[r2SCAN+rVV10] trigonal CoPdNi4 (P3m1), [11-20] axis strained uniaxially by -1.2%: magnetic moment per atom = 0.9 μB per atom
[r²SCAN] cubic Fe3In (Pm-3m): magnetic moment per atom = 1.9 μB per atom
[OFR2] orthorhombic NiPtCuAl (Pmmm), constrained to the AgPtCuAl lattice: magnetic moment per atom = 0.0 μB per atom
[r2SCAN+SOC] B2 CoFe (Pm-3m): magnetic moment per atom = 2.4 μB per atom; vs experiment: saturation moment per atom 2.35 μB (CuZn type, 0 K, ordered state)
[rVV10] VSeCl (P21/m) (remark: doubtful: the run may have ended in a false, metastable or unconverged electronic or spin state): magnetic moment per atom = 0.1 μB per atom
[HSE06] inverse Heusler Mn2CoSi: magnetic moment per atom = 2.2 μB per atom
[r²SCAN] Au4Cr (I4/m) (remark: not the ground state): magnetic moment per atom = 0.8 μB per atom
[PBEsol+SOC] trigonal RuCo2Ag (P3m1), external pressure of 6 GPa: magnetic moment per atom = 0.7 μB per atom
[LDA] hexagonal CoNi5 (P-62m): magnetic moment per atom = 0.8 μB per atom
[PBEsol] tetragonal Sc3FeRh2 (P4/mmm): magnetic moment per atom = 0.0 μB per atom
[optB88-vdW] orthorhombic Mn5Si (Cmmm): magnetic moment per atom = 0.5 μB per atom
[PBEsol] tetragonal ordered SrMnSn0.75Ge0.25 (I4mm) (remark: not the ground state): magnetic moment per atom = 1.2 μB per atom